Computed values

Sn6InCu (R-3) was studied in PBEsol, where its formation energy from the elements equals 0.04 eV atom⁻¹.